Calculated properties

| Compound | Space group | System | Method | Theoretical smallest valence-to-conduction band gap at the same k-point [eV] | expt. |
|---|---|---|---|---|---|
| trigonal As | P-3m1, No. 164 | nanosheet, 1-layer slab | rVV10 | 1.724 | bulk As (black arsenic, Cmce): band gap = 0.3 eV (direct, bulk) |
| tetragonal AgCl (silver chloride) | P4_2/mnm, No. 136 | (100) slab, 10.6 Å thin film | HSE12 | 3.125 | bulk AgCl (phase not stated): smallest direct gap = 5.46 eV (4.2 K, exciton peak plus binding energy, optical absorption) |